| Compound | Space group | Case | Theory | Remark | Result |
|---|---|---|---|---|---|
| B19 TiPt | Pmma, No. 51 | - | DFT (r2SCAN) | doubtful: two programs disagree under PBEsol | real part of the complex refractive index at 589 nm 3.168 |
| tetragonal cerium(III) vanadate | I41/a, No. 88 | - | DFT (r2SCAN) | - | maximum site-projected spin moment 0.818 Bohr magnetons |
| tetragonal FeCo2Ga3 | P4/mmm, No. 123 | - | vdW-DF2 | doubtful: the cell isn't fully relaxed | calculated energy band gap 0.0 eV |
| SrMnF6 | P312 | on the lattice of CaMnF6 | DD-RSH-CAM | - | maximum site-projected spin moment 3.084 Bohr magnetons |
| monoclinic MgZn4Se2Te3 | C2/m, No. 12 | 1.5 GPa | DFT (r2SCAN) | - | lattice parameter a 13.12 Å; length of lattice vector b 3.865 Å; unit-cell edge length c 9.732 Å; density ρ 6.322 g/cm³; mean nearest-neighbour distance 2.695 Å; mean bond length between the Mg site and its 6 nearest neighbours 2.799 Å |
| Sr2AlTaO6 | P4/mmm | P4/mmm order with 33% unlike pairs | DFT-PBEsol | - | median of the optical transition energies 8.428 eV; ΔE relative to the Fm-3m configuration 55.15 meV per atom |
| triclinic niobium trisulphide | - | under biaxial strain of +0.8% in the (001) plane | r²SCAN+D3(BJ) | - | energy difference ΔE with respect to the unstrained lattice 1.152 meV per atom; mean in-plane normal stress in the tension-positive convention 1.365 GPa |
| orthorhombic OsRhPtNi | Pmmm, No. 47 | with the lattice vectors of FeRhPtNi | DFT (LDA) | - | average DOS within approximately ±0.2 eV of the Fermi level 1.425 states/eV per atom; average Fermi velocity 3.100 10⁵ m/s; maximum site-projected spin moment 0.000 Bohr magnetons |
| tetragonal Ni2AuZn | I4/mmm, No. 139 | under biaxial strain of -1.5% in the (001) plane | r²SCAN-L | - | average volume per atom 13 Å^3/atom |
| monoclinic Sc4SSe5 | C2/m, No. 12 | uniaxially strained by +2.4% along [100], zero transverse strain | PET-OMAD-S (machine-learned potential) | - | energy difference ΔE with respect to the unstrained lattice 4.191 meV per atom; uniaxial stress σ (positive in tension) 2.390 GPa |
| tetragonal tin(IV) oxide | I4/m, No. 87 | with the lattice vectors of PbO2 | DFT-PBEsol | - | hole eff. mass (directional harmonic avg.) 5.023 m_0 |
| Te | R-3 | at 2 GPa | hybrid DFT (HSE06) | - | relative change in volume ΔV/V0 -14.87 % |